| Formula | System | Theory | Remark | Maximum O recoil energy in the slab [eV] | Maximum Si recoil energy in the slab [eV] | Maximum H recoil energy in the slab [eV] |
|---|---|---|---|---|---|---|
| SiO<sub>2</sub> (amorphous, 1.4 free OH/nm²) | one impact of a neutral 5 eV Cl atom, perpendicular impact, aimed 0.34 Å laterally from an O atom lying 0.6 Å beneath the top and 1.46 Å from a Si atom 1.2 Å beneath the top, 0 K slab | r2SCAN molecular dynamics | the total energy wasn't well conserved; one trajectory, not a mean; a learned potential made the glass | 2.31 | 0.34 | 0.20 |